First-principles data

- ZnPd2Pt5 in I4/mmm, Au substitutional on Pt (next to 8 Pt and 4 Zn), 1 in every 25 substituted: HSE06 hybrid DFT substitution energy E_sub 0.7 eV
- B1 PbTe, Gd substitutional on Pb, 1 in every 16 substituted: MACE-MPA-0 (machine-learned potential) substitution energy E_sub -2.3 eV
- CuC4NH3I in P-1, Au substitutional on Cu, 1 in every 4 substituted: r2SCAN+D3(BJ) substitution energy E_sub 0.8 eV
- ZnLa2N2 in I4/mmm, C substitutional on N, 1 in every 10 substituted: SOGGA (remark: doubtful: it includes the strain energy of another functional's geometry) substitution energy E_sub 2.7 eV
- MoIr3 in P63/mmc, La substituting for Mo, 1 in 6: HSE06 hybrid DFT substitution energy E_sub 1.7 eV
- InCuMgTe3 in Cm, Cd substitutional on In, 1 in every 6 substituted: PET-OMAD-S (machine-learned potential) substitution energy E_sub 0.1 eV
- NbAu2 in P6/mmm, Sc substituting for Nb, 1 in 9: r2SCAN+rVV10 (remark: doubtful) substitution energy E_sub -1.8 eV
- V5BGe3 in P6_3/mcm, Ti substitutional on vanadium (8-fold site), 1 in every 20 substituted: PET-OMat-S (machine-learned potential) substitution energy E_sub -0.4 eV
- SiO2 in I-42d, Cd substitutional on Si, 1 in every 16 substituted: DFT (PBEsol) substitution energy E_sub 10.7 eV
- ZrTe in P-6m2, Mn substitutional on Zr, 1 in every 18 substituted: MACE-MPA-0 (machine-learned potential) substitution energy E_sub 2.1 eV
- Ga5IrZr in P4/mmm, Li substitutional on Ga (12-fold site), 1 in every 20 substituted: DFT-LDA (remark: doubtful) substitution energy E_sub -0.4 eV
- ordered Sn0.125Si0.875C in C2, Ge substitutional on C (site 1 of 4), 1 in every 24 substituted: DFT (PBEsol) (remark: doubtful: the cell isn't fully relaxed) substitution energy E_sub 3.3 eV
- SnCu2Te3 in Cm, Au substitutional on Cu, 1 in every 10 substituted: MS1 (remark: doubtful: it includes the strain energy of another functional's geometry) substitution energy E_sub 0.0 eV
- Al4GaAsSb4 in R3m, P substitutional on Sb (site 3 of 4), 1 in every 28 substituted: OFR2 (remark: doubtful: it includes the strain energy of another functional's geometry) substitution energy E_sub -0.7 eV
- Nb2TaHfS8, N substitutional on S (next to 2 Nb and 1 Ta) in a sheet, 1 in every 24 substituted: DFT (PBEsol) substitution energy E_sub 0.7 eV
- Bi2TiO5 in Cmc21, S substituting for O (1-fold site), 1 in 20: HSE06 hybrid DFT substitution energy E_sub 2.6 eV
- B-type Sc2O3 in C2/m, Sn substitutional on Sc (site 3 of 3), 1 in every 12 substituted: r2SCAN meta-GGA substitution energy E_sub 7.2 eV
- In2Ni3Se2 shandite, Al substitutional on Ni, 1 in every 12 substituted: r2SCAN meta-GGA substitution energy E_sub 0.1 eV
- CdCN2 in R-3m, Sc substitutional on Cd, 1 in every 13 substituted: HSE06 hybrid DFT (remark: doubtful: it includes the strain energy of another functional's geometry) substitution energy E_sub -2.9 eV
- cubic Laves phase Cr2Ta, Fe substitutional on Ta, 1 in every 8 substituted: rev-vdW-DF2 (remark: doubtful: it includes the strain energy of another functional's geometry) substitution energy E_sub 1.3 eV
- Pd2MgCaSi2 in P-3m1, Au substitutional on Pd, 1 in every 18 substituted: HSE06 hybrid DFT substitution energy E_sub 0.8 eV
- CsCl-type AlPd, Mg substitutional on Pd, 1 in every 16 substituted: SOGGA11 substitution energy E_sub 1.8 eV
- Ga2Co2Ir2FeMn in P-4m2, Ti substitutional on Mn, 1 in every 4 substituted: MACE-MPA-0 (machine-learned potential) substitution energy E_sub -1.2 eV
- Zn2WO4 in C2/c, In substituting for Zn, 1 in 8: PET-OMAD-S (machine-learned potential) substitution energy E_sub 0.1 eV
- SnAg2BeS4 in I-42m, Ga substitutional on Sn, 1 in every 4 substituted: r2SCAN+D3(BJ)+SOC (remark: doubtful: it includes the strain energy of another functional's geometry) substitution energy E_sub -0.4 eV
- MoOCl4 in I4, N substitutional on O, 1 in every 4 substituted: HSE06+D3(BJ) (remark: doubtful: it includes the strain energy of another functional's geometry) substitution energy E_sub 4.6 eV
- Pd5VAs in P4/mmm, Sb substitutional on As, 1 in every 4 substituted: MACE-MPA-0 (machine-learned potential) substitution energy E_sub 0.2 eV
- ZnGeO3 ilmenite, Fe substitutional on Ge, 1 in every 8 substituted: rSCAN (remark: doubtful: it includes the strain energy of another functional's geometry) substitution energy E_sub 1.8 eV
- RhTiP in P31m, Se substitutional on P (next to 6 Rh and 3 Ti), 1 in every 9 substituted: PET-OMAD-S (machine-learned potential) substitution energy E_sub 1.5 eV
- NbCs2ClI5 in I4mm, Te substitutional on Cl, 1 in every 4 substituted: DFT-LDA (remark: doubtful: it includes the strain energy of another functional's geometry) substitution energy E_sub 2.0 eV
- GaInS3 in P6_1, Ir substitutional on In, 1 in every 6 substituted: MS-PBEl (remark: doubtful: it includes the strain energy of another functional's geometry) substitution energy E_sub 2.4 eV
- Ga5InAsSb5 in P3m1, Se substitutional on Sb (site 1 of 5), 1 in every 20 substituted: r2SCAN meta-GGA (remark: doubtful) substitution energy E_sub -0.1 eV